Calculated properties

- Al2 O5 Ti1 (P-1), (210) surface plane: G₀W₀@r²SCAN, with the vacuum from r²SCAN E_vac − E_VBM at the G0W0 level 9.25 eV, electron affinity from one-shot GW 3.26 eV